| formula | system | method | remark | harmonic frequency ω [cm-1] | harmonic frequency ω of the deuterated analog (D for H) [cm-1] |
|---|---|---|---|---|---|
| (101)-oriented alpha-cristobalite SiO2 with 4.9 Q3 Si-OH surface sites per nm² | band of the Mo-C stretch of C bonded to Mo and O (the lower in wavenumber of 2 such; one mode per cell) at the reacting site after the step Mo(CO)6 → Mo(CO)5* + CO, simulation cell of 1.6 nm² | r2SCAN+rVV10 | such values missed their lab check in r2SCAN+rVV10; the product may have lower forms | 418 | 417 |